First-principles data

compound  case  functional  remark  result
amorphous oxide of In and Ga in the atomic ratio 2:1  In atom (bonded to 5 O at 2.04 to 2.32 Å), defect-free, quenched sample 7  HSE06 on r2SCAN geometries  such values missed their lab check, which had only other elements; a learned potential made the glass  ¹¹⁵In C_Q 181 MHz
amorphous oxide of In and Zn in the atomic ratio 5:1  In atom (bonded to 6 O; 3.62 Å from the defect) at an O vacancy (charge +2; the missing O was bonded to 4 In; nearest metals In at 2.1 Å, In at 2.4 Å, In at 2.6 Å, In at 3.1 Å and In at 3.1 Å)  LAK on r2SCAN geometries  such values missed their lab check, which had only other elements; a learned potential made the glass  ¹¹⁵In C_Q -229 MHz
amorphous oxide of In and Zn in the atomic ratio 2:1  In atom (bonded to 6 O at 2.11 to 2.27 Å), defect-free, quenched sample 4  DFT-r2SCAN  such values missed their lab check, which had only other elements; a learned potential made the glass  ¹¹⁵In C_Q 172 MHz; electric field gradient asymmetry parameter 0.48
amorphous In2O3  In atom (bonded to 6 O; 3.88 Å from the defect) at an O vacancy holding one H (charge +1; as H on metal; the missing O was bonded to 4 In; nearest metals In at 2.0 Å, In at 2.1 Å, In at 2.2 Å, In at 2.9 Å and In at 3.5 Å)  LAK on r2SCAN geometries  such values missed their lab check, which had only other elements; a learned potential made the glass  ¹¹⁵In C_Q -184 MHz